Calculated properties

LDA predicts that RbCsI2O6 (Pm) has a calculated band gap of 1.50 eV.

r²SCAN gives NaMgCuSe2 (P2/c) (remark: doubtful) a directionally averaged hole effective mass (harmonic mean) of 0.957 m_0.